At the rev-vdW-DF2 level, solid Cd(C6H10NS2)2(py) (C6H10NS2 has SMILES S=C([S-])N1CCCCC1) (molecular crystal, space group P21/c, 4 formula units per primitive cell) shows a mean bond length ⟨d(Cd–S)⟩ of 2.638 angstrom, a mean bond length ⟨d(Cd–N)⟩ of 2.345 angstrom, a smallest intermolecular C–H separation of 2.62 angstrom, an intermolecular d$_{min}$(H···H) of 2.08 angstrom, a smallest intermolecular S–H separation of 2.78 angstrom and a smallest intermolecular Cd–S separation of 4.00 angstrom.